Crystal; Case; Functional; d_Nb–C (3 nearest C) [angstrom]; Nb–C bond-stretching stiffness for each of the 3 C atoms closest to Nb [eV/Å²]; 4th shortest Nb–C interatomic distance [angstrom]; Nb–C stretching force constant for the 4th nearest C atom [eV/Å²]
4H-silicon carbide; Nb(Si) defect, +1 charged defect on a quasi-cubic Si site of the 4H lattice; r²SCAN; 2.02; 15.1; 2.04; 13.8